Simulation summary

| Crystal | Symmetry | Case | Theory | Remark | Result |
|---|---|---|---|---|---|
| tetragonal BaO | P42/mnm | La-on-Ba substitution (La(Ba)), substitution level 1/16 | HSE06 | doubtful | net spin moment of the cell 0.250 μB; largest spin moment on one atom 0.005 μB |
| monoclinic Al4N3P | Pm | Si-on-P substitution (Si(P)), substitution level 1/4 | PBEsol | doubtful | net spin moment of the cell 0.184 μB; largest spin moment on one atom 0.011 μB |
| rock-salt MgSe | - | Ta-on-Mg substitution (Ta(Mg)), substitution level 1/27 | TASK | - | net spin moment of the cell 3.004 μB; largest spin moment on one atom 2.016 μB |
| orthorhombic BaTiO3 | Amm2 | Au-on-Ti substitution (Au(Ti)), substitution level 1/6 | r²SCAN | - | net spin moment of the cell 1 μB; largest spin moment on one atom 0.357 μB |
| tetragonal Zr3GeO8 | I-42m | Re-on-Ge substitution (Re(Ge)), substitution level 1/4 | MS0 | - | net spin moment of the cell 1 μB |
| CuAlTe2 | I-42d | Hf substituting for Al, 10% Hf | PBEsol | - | net spin moment of the cell 1 μB; largest spin moment on one atom 0.464 μB |
| rhombohedral Li2SiTeO6 | R3 | Ta-on-Te substitution (Ta(Te)), substitution level 1/7 | LDA | - | net spin moment of the cell 0.999 μB; largest spin moment on one atom 0.116 μB |
| monoclinic Sr2HfPtO6 | C2/m | Bi-on-Hf substitution (Bi(Hf)), substitution level 1/4 | SCAN+rVV10 | - | net spin moment of the cell 1 μB; largest spin moment on one atom 0.136 μB |
| chalcopyrite CuAlSe2 | - | Te-on-Al substitution (Te(Al)), substitution level 1/8 | r²SCAN | doubtful | net spin moment of the cell 0.333 μB; largest spin moment on one atom 0.076 μB |
| Ti3SiO8 | Cm | neutral O vacancy (site 6 of 8), 36-atom cell | vdW-DF-C09 | - | net spin moment of the cell 1.994 μB; largest spin moment on one atom 0.398 μB |
| rhombohedral Ba2La2CoTe2O12 | R-3 | neutral F at an interstitial site (F(i)), 38-atom host supercell | PBEsol | - | net spin moment of the cell 7 μB; largest spin moment on one atom 2.749 μB |
| monoclinic In3Al5P6As2 | Pm | Hg-on-In substitution (Hg(In)) (site 2 of 3), substitution level 1/6 | GAM | doubtful: the moment doesn't fit the electron count, so bands are partly filled on this k-mesh | net spin moment of the cell 0.676 μB; largest spin moment on one atom 0.099 μB |
| gamma′-Ni3Al | Pm-3m | Au substituting for Al, 1 in 8 | MN15-L | doubtful | net spin moment of the cell 8.599 μB |
| Ca3Mn2O7 | Cmc21 | Al substituting for Mn, 25% Al | PBEsol | not the ground state | net spin moment of the cell 8 μB; largest spin moment on one atom 2.345 μB |
| LaSc3O6 | R3 | neutral Cu interstitial, 40-atom cell | PBEsol | - | net spin moment of the cell 1 μB; largest spin moment on one atom 0.199 μB |
| Ti3Ni4As4 | I-42m | neutral Ni-on-Ti antisite (site 2 of 2), 33-atom cell | PBEsol | - | net spin moment of the cell 2.005 μB; largest spin moment on one atom 0.739 μB |